Crystal, Space group, Method, Result, expt.
orthorhombic yttrium orthoferrite, -, r²SCAN+U, ρ 5.67 g/cm3; energy above the lowest-energy combination of other phases -12 meV per atom, "density 5.667 g/cm³ (perovskite, from unit-cell volume)"
PbRh5Sb3, #63, DFT-r2SCAN, ρ 10.03 g/cm3; energy above the lowest-energy combination of other phases 130 meV per atom; energy of cohesion 4.47 eV per atom; N(EF) 0.60 per eV per atom, -